Simulation summary

β-Si3N4(0001) with 6.0 NH2 and 6.0 NH per nm², band of the rock of CH3 bonded to N (the highest in wavenumber of 4 such; 2 modes per cell) at the reacting site after the step N-H* + HfCp(NMe2)3 → N-Hf(C5H5)(NMe2)2* + HNMe2, 1.5 nm² cell; r2SCAN+rVV10 (remark: such values missed their lab check in r2SCAN+rVV10; the product may have lower forms); harmonic wavenumber of the band's lowest mode: 1262 cm-1; harmonic wavenumber of the band's highest mode: 1267 cm-1
Lu5Ir2 (C2/c), r2SCAN structure, axes b < c < a; r2SCAN with spin–orbit coupling + Boltzmann transport with a constant relaxation time (remark: the same calculation in r2SCAN missed its lab check on Hall coefficients for a constant mean free path); ordinary weak-field Hall coefficient at 295 K (negative if electron-like) (averaged over directions): -9.33 ×10⁻¹⁰ m³/C
H-terminated Si0.75Ge0.25(001)-(2×1) at the in-plane lattice parameter of Si (−1.0% strain), reaction BH3(g) + H* → BH2* + H2(g) (exchange with a surface group; the two bonds swap partners) at a surface Si atom, surface cell area 2.36 nm²; ωB97M-V//r2SCAN+rVV10 (remark: not checked against measurements; one random arrangement of the alloy; other bonds change too); reaction energy (from the separated reactants to the separated products): 0.09 eV
wz-GaN:Zn,Ti with 16.7% Zn and 16.7% Ti as percentages of all cation sites, (0001) film, equibiaxial strain -2%, one SQS realization (Ga32Zn8Ti8N48), single polarization domain; r2SCAN+rVV10 (remark: not checked against measurements); piezoelectric constant e33: 0.59 C/m²; piezoelectric constant e31: -0.59 C/m²; piezoelectric constant e15: -0.33 C/m²; piezoelectric constant e31,f of a clamped film: -0.79 C/m²
CoSi2(111) (bare, Si-Co-Si termination), surface Si atom (bonded to 3 Co and 3 Si, and to Cl of the adsorbate; 0.1 Å below the adsorbate-free surface's top heavy atom) beside adsorbed atomic Cl, adsorbate coverage of 0.91 per nm²; r2SCAN ΔSCF on r2SCAN+rVV10 geometries (remark: its lab check passed, but had no case like this); core-level Si 2p3/2 binding energy (from the Fermi level, calibrated to one measured line): 99.50 eV; core-level Si 2p3/2 binding-energy shift (relative to the substrate's own line): 0.12 eV; initial-state part of the Si 2p3/2 shift (relative to the substrate's own line): 0.22 eV; final-state (screening) part of the Si 2p3/2 shift (relative to the substrate's own line): -0.10 eV
gas-phase dissociative ionization e⁻ + Ga(NMe3) → Ga⁺ + NMe3 + 2 e⁻; PBE0-D3(BJ)//ωB97X-D3(BJ) (remark: not checked against measurements); thermochemical threshold energy at 0 K: 6.59 eV
clean NiSi(010) (Pnma setting, b the shortest axis), N atom (in N2; bonded to N, and to Ni of the surface) of reacted N2O (split into N2 (on Ni) and O (on Si)), adsorbate coverage of 0.89 per nm²; RPBE ΔSCF on r2SCAN+rVV10 geometries (remark: its lab check passed, but had no case like this; the thin slab distorts; the surface is metastable, as it has a lower form; other products may be lower); core-level N 1s binding energy (from the Fermi level, calibrated to one measured line): 400.28 eV
gas-phase reaction MoOF4 → MoOF3 + F; ωB97M(2)//PBE0-D3(BJ); bond dissociation enthalpy at 298 K: 431.3 kJ/mol
zircon-type hafnium(IV) silicate, O vacancy next to an interstitial H atom (V_O–H_i), charge 0, spin 1/2, about Cs symmetry, nucleus: Si with 4 O at 1.62 Å, 7.27 Å from the atom with the most spin; DFT-HSE06 (remark: this charge is never the stable one; the isotropic part lacks core polarization); isotropic ²⁹Si hyperfine coupling a: -14.6 MHz; axial ²⁹Si hyperfine coupling b (A∥ = a + 2b): -0.76 MHz
bare GaAs(110), surface As atom (bonded to 3 Ga, and to Si of the adsorbate; 0.4 Å below the adsorbate-free surface's top heavy atom) beside reacted SiH2Cl2 (split into ClH2Si (on As) and Cl (on Ga)), coverage 0.74 per nm²; r2SCAN+rVV10 (remark: other products may be lower); shortest bond length As-Ga: 2.45 Å; longest bond length As-Ga: 2.55 Å; bond length As-Si (to the adsorbate): 2.33 Å
substitutional N on the O site in amorphous In-Zn-O (In:Zn = 1:5), O site, originally CN = 4 with r(O–Zn) = 1.94, 1.96, 1.96, 2.03 Å; HISS (remark: a learned potential made the glass; not checked against measurements, and a related check on crystals missed; a single hole may be bound too weakly; one site in one model); effective correlation energy U: -0.07 eV
an isolated pair of neutral Se and Bi atoms, lowest electronic state found, relative to the separate atoms; scalar-relativistic LDA (remark: not checked against measurements; lacks spin-orbit coupling, which matters here); interaction energy (1.1 Å apart): 156.1 eV; interaction energy (1.2 Å apart): 101.0 eV; interaction energy (1.3 Å apart): 65.81 eV; interaction energy (1.4 Å apart): 42.58 eV; interaction energy (1.5 Å apart): 26.92 eV; interaction energy (1.6 Å apart): 16.24 eV
unsupported (11-20) slab of corundum-type α-Al2O3 (space group R-3c) containing 6 cation layers, Miller indices referred to a 4.8 × 4.8 × 13.0 Å cell, under +2% biaxial strain, clean surfaces; r2SCAN+rVV10 (remark: not checked against measurements); spacing between cation layers 1 and 2 (counted from the surface, mean of both faces): 2.328 Å; spacing between cation layers 2 and 3 (counted from the surface, mean of both faces): 2.356 Å; spacing between cation layers 3 and 4 (counted from the surface, mean of both faces): 2.348 Å
vacancy-compensated Dy-doped Pca2₁ HfO2, Dy on 12.5% of cation sites and vacancies on 3.12% of O sites, σ = 0, Hf28Dy4O62 SQS (one configuration), homogeneous P reversal through Pbcm, O anions traversing the metal planes; r2SCAN+rVV10 (remark: not checked against measurements); switching barrier: 180.6 meV per formula unit; energy of the reversed state relative to the start, with the dopants left in place: 24.0 meV per formula unit; spontaneous polarization (half the charge switched along c): 69.7 μC/cm²
InGaZnO4 (indium gallium zinc oxide) (P2/m), Zn on the Ga site next to Zn on the Ga site (Zn_Ga–Zn_Ga), Ga and Zn ordered in rows, charge +1, spin 3/2, about Cs symmetry, nucleus: O with 3 Zn at 2.00 to 2.01 Å, with the most spin; DFT-HSE06; net p spin on the atom (in its PAW sphere): 0.674 electrons
surface reaction MoI_ad → Mo_ad + I_ad on O/Mo(110) (O precoverage 8.0 atoms nm⁻²), 1.12 nm² surface supercell; r2SCAN+rVV10//rev-vdW-DF2 (remark: the same calculation in rev-vdW-DF2 missed its lab check on clean surfaces' barriers; the layer rearranges into a higher form than its reference, and a lower one may exist; the barrier may be too high, as the path starts above the reactants' lowest state); activation barrier from the adsorbed reactant: 1.05 eV; reverse activation barrier from the separately adsorbed products: 0.73 eV
amorphous SiO2 surface with an OH density of 4.1 nm⁻², reaction C4H12NSi* + H2 → C4H13NSi + H* at a full inhibitor layer of bis(dimethylamino)dimethylsilane (bound by SiMe2(NMe2)2 + H* → SiC4H12N* + C2H7N; 2.1 per nm²), 1.45 nm² surface unit cell, gas-phase pressure of 10 Pa; transition-state theory on r2SCAN+rVV10 (remark: this method missed its lab check on layers' densities and losses; one patch of a glass that a learned potential made; the loss may only thin the layer; the slab has a lower form); log10 of the net rate per site in s⁻¹, ignoring competing reactions (150 °C): -27.9; log10 of the net rate per site in s⁻¹, ignoring competing reactions (250 °C): -22.0; log10 of the net rate per site in s⁻¹, ignoring competing reactions (350 °C): -18.0; log10 of the net rate per site in s⁻¹, ignoring competing reactions (450 °C): -15.1
cyclo[CH(O)CH2CH2CHCHCH] surface species on ruthenium (0001); r2SCAN+rVV10//rev-vdW-DF2 (remark: the same calculation in rev-vdW-DF2 missed its lab check); formation energy (against H2O(g), CH4(g) and H2(g)): 4.76 eV
diamond cubic elemental silicon (Fd-3m), substitutional Pt (Pt_Si), ground-state configuration in each charge state; DFT-HSE06 (remark: the spin is unsure); relaxation volume (charge -1, Fermi level at the valence band top): -1.9 Å³; relaxation volume (charge -1, Fermi level at the conduction band bottom): 1.0 Å³; slope of the formation energy with tensile biaxial strain in the (001) plane (charge -1, Fermi level at the valence band top, minimum over orientations): -108 meV/%; slope of the formation energy with tensile biaxial strain in the (001) plane (charge -1, Fermi level at the valence band top, maximum over orientations): 76 meV/%; slope of the formation energy with tensile strain under uniaxial stress along [110] (charge -1, Fermi level at the valence band top, minimum over orientations): -98 meV/%; slope of the formation energy with tensile strain under uniaxial stress along [110] (charge -1, Fermi level at the valence band top, maximum over orientations): 35 meV/%
gas-phase reaction PH2(NHtBu) → PH2 + NHtBu; ωB97M-V//PBE0-D3(BJ) (remark: not checked against measurements); bond dissociation enthalpy at 298 K: 306.6 kJ/mol; Gibbs energy of reaction at 298 K and 1 bar: 255 kJ/mol; Gibbs energy of reaction at 500 K and 1 bar: 219 kJ/mol; Gibbs energy of reaction at 700 K and 1 bar: 183 kJ/mol
chlorine impurity at the CSL Σ9 (114)[1-10] symmetric tilt boundary in fcc rhodium, solute concentration at the boundary of 1 atom/1.23 nm²; DFT-r2SCAN (remark: not checked against measurements; the host has moments that may be an artifact; the fracture surfaces are metastable); free-surface segregation energy from a substitutional site in bulk Rh (negative if bound) (solute left where the cleavage finds it): -4.07 eV
amorphous MgSiO3, reaction Si-O + H2O → Si-OH + H-O of one molecule with one Si-O bond, at one 1.71 Å bond picked for a low product, with the attacked Si bonded to 4 O, and the leaving O to 2 Si and 1 Mg at angles of 112° and 112° to the bond; rev-vdW-DF2 on r2SCAN+rVV10 geometries (remark: not checked against measurements; a learned potential made the glass; other bonds change too; the search is unsure in glasses with a metal; counted from a lower form of the glass); energy of the molecule beside the bond before it reacts (relative to the free gas and the empty glass): -0.20 eV
gas-phase dissociation GaMe2(acac) → GaMe2 + acac, acac: acetylacetonato; B2GP-PLYP-D3(BJ)//ωB97X-D3(BJ) (remark: not checked against measurements); bond dissociation energy at 0 K: 4.86 eV
gas-phase dissociative electron attachment e⁻ + Fe(CO)4(NCMe) → Fe(CO)4⁻ + MeCN, NCMe: acetonitrile; B2GP-PLYP-D3(BJ)//ωB97X-D3(BJ) (remark: not checked against measurements; the double hybrid and the other functionals disagree; spin-contaminated); thermochemical threshold energy at 0 K: 0.33 eV